Al at the Σ5 (310)/[001] symmetric tilt GB in body-centred cubic W, site of lowest segregation energy, one solute atom per 0.79 nm²
functional: r2SCAN
r_min(Al–W) measured from the solute: 2.59 Å
Bader charge of the Al solute: 1.58 e
atomic volume of the Al solute (Voronoi): 16.8 Å3